Computed values

crystal	space group	system	functional	remark	result
Sc3InN4	Cmmm	+2% uniaxial strain along [001]	r2SCAN	-	atomic volume 12 Å³/atom
rhombohedral FeBi2ScO6	R3, No. 146	-	SevenNet-l3i5 (machine-learned potential)	-	softest optical mode frequency at q = 0 (negative if unstable) 79.28 cm⁻¹
monoclinic WTi	P21/m, No. 11	+1.5% biaxial strain in the (001) plane, other dimensions held	LDA	-	near-Fermi-level density of states (DOS, window half-width ≈ 0.2 eV) 1.190 states/eV per atom; mean carrier speed at the Fermi energy 3.332 10⁵ m/s; energy relative to the unstrained structure 9.373 meV atom⁻¹; mean in-plane stress (negative in compression) 6.738 GPa
orthorhombic W3HfSi8	Cmmm, No. 65	-	PET-OMAD-S (machine-learned potential)	-	softest optical mode frequency at q = 0 (negative if unstable) 105.8 cm⁻¹
Sn2Ge3Si3	Pm	+2.4% biaxial strain in the (001) plane	PET-OMAD-S (machine-learned potential)	-	atomic volume 25 Å³/atom
CdZn5O6	Pmm2	+2.4% biaxial strain in the (001) plane, other dimensions held	PET-OMAD-S (machine-learned potential)	-	energy relative to the unstrained structure 11.96 meV atom⁻¹; mean in-plane stress (negative in compression) 6.143 GPa
rhombohedral ordered InGa0.5Al0.5O3	R3, No. 146	-	PBE	-	effective mass of electrons 0.21 mₑ
PbO	-	sheet, +0.5% uniaxial strain along a shortest lattice vector	SevenNet-0+D3(BJ) (machine-learned potential)	without LO-TO splitting	highest phonon wavenumber at q = 0 (without LO–TO splitting) 456 cm⁻¹
Sc5Al3N8	P3m1	-	PET-MAD-S 1.6 (machine-learned potential)	-	atomic volume 13 Å³/atom
orthorhombic NiPd3Si8	Cmmm, No. 65	on the lattice of Co3NiSi8	PW91	-	near-Fermi-level density of states (DOS, window half-width ≈ 0.4 eV) 0.276 states/eV per atom
Al2PAs	R3m	-0.5% biaxial strain in the (0001) plane	PBEsol	-	softest optical mode frequency at q = 0 (negative if unstable) 84.92 cm⁻¹; one-third of the trace of the high-frequency dielectric tensor 8.883
ordered W0.5Mo0.5S2	-	sheet	r2SCAN	doubtful: it includes the strain energy of another functional's geometry	E_f -1.0 eV per atom